First-principles data

At the DFT-HSE06 level, MgCu5 (space group C2/m) shows a D(E) averaged from about 0.2 eV below to about 0.2 eV above EF of 0.245 states/eV per atom. At the r²SCAN+SOC level, the (100) facet of BaTiPt (space group P4/nmm) (11.3 Å thin film) shows a work function of 2.73 eV. At the SCAN level, Ti₂Pt₉Ge (space group P4/mmm) (remark: doubtful: the average over energy may be far from the value at the Fermi level itself, and can even change the other way) shows a D(E) averaged from about 0.4 eV below to about 0.4 eV above EF of 0.561 states/eV per atom. According to DFT-r2SCAN, a neutral C vacancy (site 2 of 4) in Zr6NbMoC8 (space group C2/m) (48-atom cell) has an avg. 1NN radial relaxation around the defect (+ outward, − inward) of 0.107 Å and a largest displacement magnitude among host-lattice atoms of 0.115 Å. At the MS-B86bl level, Cl substituting for S (site 2 of 7) in TiSn3S7Te (space group P3m1) (1 in 21) (remark: doubtful: it includes the strain energy of another functional's geometry) shows a substitution energy E_sub of 0.01 eV. According to DFT-HSE06, InAl₃P₂As₂ (space group P1) has a theoretical largest gap near EF of 1.666 eV and a theoretical highest occupied to lowest unoccupied eigenvalue gap of 1.666 eV. According to HSEsol, substitutional lead on the magnesium site (Pb_Mg) in BaMgCu₂ (space group R-3m) (1 in every 8 substituted) has a D(E) averaged from about 0.4 eV below to about 0.4 eV above EF of 0.451 states/eV per atom. At the DFT-HSE06 level, the (001) surface of CaGa2Al (space group Pnma) (5.6 Å film) (remark: doubtful: it includes the strain energy of another functional's geometry) shows an E_surf of 0.90 J/m^2. At the HISS level, Hg substituting for Zn in MgCdZn2S4 (space group I-42m) (1 in 8) shows a theoretical largest gap near EF of 3.414 eV and a theoretical highest occupied to lowest unoccupied eigenvalue gap of 3.414 eV. According to DFT-r2SCAN, Sc6Sn2Si (space group P-62m) has a unit cell dimension a of 7.718 Å, a unit cell dimension c of 3.917 Å, a density of 4.398 g/cc, a mean nearest-neighbour distance of 2.877 Å and a shortest interatomic distance of 2.761 Å. At the DFT-r2SCAN level, MgRuO₄ (space group P2₁/c) shows a ΔEf of -1.54 eV/atom. According to r²SCAN+rVV10, the (10-11) surface of TaCo6Si6 (space group P6/mmm) (3.6 Å film) has a D(E) averaged from about 0.2 eV below to about 0.2 eV above EF of 1.004 states/eV per atom. According to HISS, rock-salt cadmium oxide has a D(E) averaged from about 0.4 eV below to about 0.4 eV above EF of 0.000 states/eV per atom. According to DFT (LDA), the (11-20) facet of HfZrBiSb (space group P-3m1) (6.2 Å thin film) has a D(E) averaged from about 0.2 eV below to about 0.2 eV above EF of 0.579 states/eV per atom. According to DFT-HSE06, the (110) facet of V₃Mo₂Rh (space group P4/mmm) (8.6 Å thin film) has a work function of 4.69 eV. At the DFT-r2SCAN level, the (100) facet of MnPdNiGa (space group I-4m2) (3.8 Å thin film) shows an E_surf of 1.52 J/m^2.